DFT results

* Au2Ag3Pd5Sn2 (Cm): r2SCAN meta-GGA (remark: doubtful: it includes the strain energy of another functional's geometry) alloy formation enthalpy from the Amm2 parent compounds AuAg4Sn and AuPd4Sn -15.75 meV per atom